Simulation summary

At the r²SCAN+rVV10 level, a (001) slab of BiInO3 in Pnma (d_slab = 8.4 Å) shows a surface energy σ of 1.09 J/m^2. According to HSE06, Na substituting for Cu in LaCuO3 in R-3c (1 in 8) (remark: doubtful: the cell isn't fully relaxed) has a substitutional energy of -1.48 eV. According to r²SCAN+rVV10, the (010) surface of IrSbS in Pca21 (18.1 Å film) has an IP of 5.03 eV. According to LDA, a (100) slab of ZrIrCu in Cmcm (d_slab = 6.3 Å) (remark: doubtful: it includes the strain energy of another functional's geometry) has a surface energy σ of 2.56 J/m^2. According to r2SCAN, BaCaZnS3 in Cmcm has a lattice constant a of 4.080 Å, a b lattice parameter of 13.66 Å and a lattice parameter c of 10.60 Å. According to LAK, W3Ir in Pm-3n has a formation enthalpy of -0.04 eV atom⁻¹. According to PBEsol, Co at the Ru position in Ru2Al3 in I4/mmm (1/10 substitution) has a N(E) within ~0.4 eV of E_F of 0.301 states/eV per atom. According to r2SCAN, Ca6IrAg5 in C2/m has a lattice constant a of 5.112 Å, a b lattice parameter of 15.36 Å and a lattice parameter c of 7.317 Å. According to r²SCAN+SOC, Ba at the La position in LaRuSi2 in P21/m (1/8 substitution) has a N(E) within ~0.4 eV of E_F of 0.402 states/eV per atom. At the LDA level, a (11-20) slab of Pb2CGe in R3m (d_slab = 6.1 Å) shows a N(E) within ~0.2 eV of E_F of 0.350 states/eV per atom. At the PBEsol level, a (0001) slab of hexagonal Tb2O3 (d_slab = 11.5 Å) shows a magnetic moment per atom of 2.40 μ_B/atom. According to HSE12, a (110) film of CsH2N (about 10 Å thick (on the ordered crystal's own axes)) has an E_vac − E_CBM of 0.70 eV.